Computed values

compound  functional  remark  ordinary Hall effect (OHE) coefficient at 295 K (weak field, negative for electrons) [×10⁻¹⁰ m³/C]  Hall mobility limited by electron-phonon scattering at T = 295 K [cm² V⁻¹ s⁻¹]
rock-salt ZrC  r²SCAN + Boltzmann transport with electron-phonon scattering  this method missed its lab check on Hall coefficients for a constant mean free path  3.12  17